{"formula": "Si monovacancy in the vicinity of the Si0.75Ge0.25(110)/SiO2 interface with Si0.75Ge0.25 biaxially strained to the Si lattice parameter", "case": "8.7-Å depth into Si0.75Ge0.25 relative to interface 1, bonded to 4 Si atoms", "xc": "HSE06", "remark": "one site in one model; the defect moves or rebonds away from this site; a nearby site is lower; a lower state of another sort isn't counted; its rebonding leaves an atom further out short of a bond; not converged with the cell's size; this method missed its lab check; includes rebonding", "vertical transition level relative to the valence band maximum of Si0.75Ge0.25, q = -2 → -3 [eV]": 1.49, "vertical transition level relative to the valence band maximum of Si0.75Ge0.25, q = -3 → -2 [eV]": 1.18, "ΔQ (-2/-3) [amu^½ Å]": 12.0}